Calculated properties

Within DFT (r2SCAN), Ga-doped wurtzite Al0.75Sc0.25N with Ga on 8.33% of cation sites (uniform switching path through layered-hexagonal, (0001) film, ε_biax = -2%, one quasirandom Al32Sc12Ga4N48 cell) (remark: the same calculation in r2SCAN+rVV10 missed its lab check; real films switch at far lower fields) is found to have an intrinsic switching field from the maximum slope of the energy path, forward of 36.9 MV/cm and a theoretical intrinsic coercivity from the steepest slope of the polarization-reversal path, backward of 36.3 MV/cm.
Within DFT (r2SCAN), polar orthorhombic (Pca21) HfO2 with Bi on 12.5% of the cation sites and compensating vacancies on 3.12% of the O sites (stress-free, one quasi-random Hf28Bi4O62 cell, uniform polarization reversal with oxygen crossing the cation planes, through Pbcm) (remark: the same calculation in r2SCAN+rVV10 missed its lab check; real films switch at far lower fields) is found to have an intrinsic switching field from the maximum slope of the energy path, forward of 18.9 MV/cm and a theoretical intrinsic coercivity from the steepest slope of the polarization-reversal path, backward of 16.4 MV/cm.
polar orthorhombic (Pca21) Hf0.5Zr0.5O2 with Ga on 18.8% of the cation sites and compensating vacancies on 4.69% of the O sites (σ = 0, Hf13Zr13Ga6O61 SQS (one configuration), homogeneous P reversal through Pbcm, O anions traversing the metal planes) was studied in r²SCAN+rVV10 (remark: this method missed its lab check; real films switch at far lower fields), where its intrinsic switching field from the maximum slope of the energy path, forward equals 15.9 MV/cm and its theoretical intrinsic coercivity from the steepest slope of the polarization-reversal path, backward equals 17.7 MV/cm.
Within DFT (PBEsol), polar orthorhombic (Pca21) Hf0.5Zr0.5O2 with Mg on 3.12% of the cation sites and compensating vacancies on 1.56% of the O sites ((001) film at 0% biaxial strain, one quasi-random Zr16Hf15MgO63 cell, uniform polarization reversal with oxygen crossing the cation planes, through Pbcm) (remark: the same calculation in r2SCAN+rVV10 missed its lab check; real films switch at far lower fields) is found to have an intrinsic switching field from the maximum slope of the energy path, forward of 16.2 MV/cm and a theoretical intrinsic coercivity from the steepest slope of the polarization-reversal path, backward of 16.1 MV/cm.
Within DFT (r2SCAN), polar orthorhombic (Pca21) HfO2 with Al on 12.5% of the cation sites and compensating vacancies on 3.12% of the O sites (σ = 0, Hf28Al4O62 SQS (one configuration), homogeneous P reversal through Pbcm, O anions traversing the metal planes) (remark: the same calculation in r2SCAN+rVV10 missed its lab check; a more distorted form of the stress-free polar phase is lower; real films switch at far lower fields) is found to have an intrinsic switching field from the maximum slope of the energy path, forward of 21.2 MV/cm and a theoretical intrinsic coercivity from the steepest slope of the polarization-reversal path, backward of 18.2 MV/cm.
Within r²SCAN+rVV10, polar orthorhombic (Pca21) Hf0.5Zr0.5O2 with Ge on 6.25% of the cation sites ((001) film at -2% biaxial strain, one quasi-random Hf15Zr15Ge2O64 cell, uniform polarization reversal through the tetragonal structure) (remark: this method missed its lab check; real films switch at far lower fields) is found to have an intrinsic switching field from the maximum slope of the energy path, forward of 10.4 MV/cm and a theoretical intrinsic coercivity from the steepest slope of the polarization-reversal path, backward of 11.4 MV/cm.
Within r²SCAN+rVV10, polar orthorhombic (Pca21) ZrO2 with Mg on 3.12% of the cation sites and compensating vacancies on 1.56% of the O sites ((111) film, -1% biaxial strain, Zr31MgO63 SQS cell, homogeneous polarization switching via the tetragonal phase) (remark: this method missed its lab check; real films switch at far lower fields) is found to have an intrinsic switching field from the maximum slope of the energy path, forward of 8.8 MV/cm and a theoretical intrinsic coercivity from the steepest slope of the polarization-reversal path, backward of 6.8 MV/cm.
Y-doped wurtzite Al0.75Sc0.25N with Y on 16.7% of cation sites (uniform switching path through layered-hexagonal, (0001) film, ε_biax = 0%, one quasirandom Al28Sc12Y8N48 cell) was studied in DFT-LDA (remark: the same calculation in r2SCAN+rVV10 missed its lab check; real films switch at far lower fields), where its intrinsic switching field from the maximum slope of the energy path, forward equals 18.7 MV/cm and its theoretical intrinsic coercivity from the steepest slope of the polarization-reversal path, backward equals 19.5 MV/cm.
polar orthorhombic (Pca21) HfO2 ((101) film, biaxial strain ε = +1%, uniform switching, spacer layer becoming polar and polar layer becoming spacer) was studied in DFT (PBEsol) (remark: the same calculation in r2SCAN+rVV10 missed its lab check; real films switch at far lower fields), where its intrinsic switching field from the maximum slope of the energy path, forward equals 17.1 MV/cm and its theoretical intrinsic coercivity from the steepest slope of the polarization-reversal path, backward equals 16.8 MV/cm.
polar orthorhombic (Pca21) ZrO2 with Y on 6.25% of the cation sites and compensating vacancies on 1.56% of the O sites ((001) film, -3% biaxial strain, Zr30Y2O63 SQS cell, homogeneous polarization switching via the tetragonal phase) was studied in DFT (PBEsol) (remark: the same calculation in r2SCAN+rVV10 missed its lab check; real films switch at far lower fields), where its intrinsic switching field from the maximum slope of the energy path, forward equals 8.8 MV/cm and its theoretical intrinsic coercivity from the steepest slope of the polarization-reversal path, backward equals 7.6 MV/cm.
vacancy-compensated, anion-doped Pca2₁ Hf0.5Zr0.5O2 with N on 3.12% of anion sites and 1.56% of O sites empty (σ = 0, Hf16Zr16O61N2 SQS (one configuration), homogeneous P reversal through Pbcm, O anions traversing the metal planes) was studied in DFT (r2SCAN) (remark: the same calculation in r2SCAN+rVV10 missed its lab check; real films switch at far lower fields), where its intrinsic switching field from the maximum slope of the energy path, forward equals 18.6 MV/cm and its theoretical intrinsic coercivity from the steepest slope of the polarization-reversal path, backward equals 17.7 MV/cm.
Within r²SCAN+rVV10, Lu-doped wurtzite Al0.83Sc0.17N with Lu on 2.08% of cation sites (σ = 0, Al39Sc8LuN48 SQS (one configuration), homogeneous P reversal, wurtzite → h-BN-like → inverted wurtzite) (remark: this method missed its lab check; real films switch at far lower fields) is found to have an intrinsic switching field from the maximum slope of the energy path, forward of 20.7 MV/cm and a theoretical intrinsic coercivity from the steepest slope of the polarization-reversal path, backward of 20.9 MV/cm.